r²SCAN+rVV10 predicts that a gain peak (mostly the C-H stretch of CH3 bonded to N) in the infrared difference spectrum (after less before, reacting groups only, field normal to the surface, 20 cm-1 line width) of the step N-H* + SiMe2(NMe2)2 → N-SiMe2(NMe2)* + HNMe2 on β-Si3N4(0001) (NH2: 6.0 nm⁻², NH: 6.0 nm⁻²) (1.5 nm² per periodic cell) (remark: not checked against measurements; the product may have lower forms) has an IR intensity gain per cell, expressed as a single line of equal peak height of 100 km/mol.

r²SCAN+rVV10 gives a gain peak (mostly the symmetric C-H stretch of CH3 bonded to Si) in the infrared difference spectrum (after less before, reacting groups only, field normal to the surface, 20 cm-1 line width) of the step O-H* + SiMe3(NMe2) → O-SiMe3* + HNMe2 on hydroxylated (0001) surface of α-Al2O3 at a bridging OH coverage of 15.3 nm⁻² (1.4 nm² per periodic cell) (remark: not checked against measurements; the product may have lower forms) an IR intensity gain per cell, expressed as a single line of equal peak height of 11 km/mol.

r²SCAN+rVV10 gives a gain peak (mostly the Si-H stretch of SiH bonded to C and two Si) in the infrared difference spectrum (after less before, reacting groups only, field normal to the surface, 20 cm-1 line width) of the step SiH4(g) → SiH3* + H* (at the two atoms of one dimer (bare Si and bare C)) on silicon (001) (clean, 2x1 reconstruction) (2.4 nm² per periodic cell) (remark: not checked against measurements; this method's intensities are noisy on Si and Ge, and weak ones by twofold or more; the structure has an imaginary mode, so may not be a minimum; the product may have lower forms) an IR intensity gain per cell, expressed as a single line of equal peak height of 14 km/mol.

r²SCAN+rVV10 predicts that a gain peak (mostly the antisymmetric deformation of CH3 bonded to C) in the infrared difference spectrum (after less before, reacting groups only, field normal to the surface, 20 cm-1 line width) of the step O-H* + Si(nPr)Cl3 → O-Si(nPr)Cl2* + HCl on (101)-oriented alpha-cristobalite SiO2 with 4.9 Q3 Si-OH surface sites per nm² (1.6 nm² per periodic cell) (remark: not checked against measurements; the product may have lower forms) has an IR intensity gain per cell, expressed as a single line of equal peak height of 6.2 km/mol.

r²SCAN+rVV10 predicts that a gain peak (mostly the antisymmetric C-H stretch of CH3 bonded to Si) in the infrared difference spectrum (after less before, reacting groups only, field normal to the surface, 20 cm-1 line width) of the step SiH3CH3(g) → SiH2CH3* + H* (at two bonded surface atoms (bare Ge and bare Ge)) on otherwise H-covered Ge(110) (1.4 nm² cell) (remark: not checked against measurements; this method's intensities are noisy on Si and Ge, and weak ones by twofold or more; the product may have lower forms) has an IR intensity gain per cell, expressed as a single line of equal peak height of 3.5 km/mol.

r²SCAN+rVV10 gives a gain peak (mostly the O-C stretch of CH3 bonded to O) in the infrared difference spectrum (after less before, reacting groups only, field normal to the surface, 20 cm-1 line width) of the step O-H* + Hf(OMe)4 → O-Hf(OMe)3* + MeOH on (-111) facet of monoclinic HfO2 hydroxylated to 2.3 terminal and 2.3 bridging OH sites per nm² (1.3 nm² per periodic cell) (remark: not checked against measurements; the product may have lower forms) an IR intensity gain per cell, expressed as a single line of equal peak height of 320 km/mol.